{"formula": "Ta6S", "sg": "P-1", "xc": "r2SCAN", "rms atomic displacement of tantalum per Cartesian direction at 0 K [Å]": 0.028, "rms atomic displacement of sulfur per Cartesian direction at 0 K [Å]": 0.044}
{"formula": "MgP2", "sg": "Pna21", "xc": "r2SCAN", "electron Fröhlich coupling constant": 0.464, "conduction-band polaron binding energy [meV]": 19, "m*_pol (electron) [m₀]": 0.70, "valence-band Fröhlich constant": 0.533, "hole polaron binding energy [meV]": 22, "effective mass of the hole polaron [m₀]": 0.98}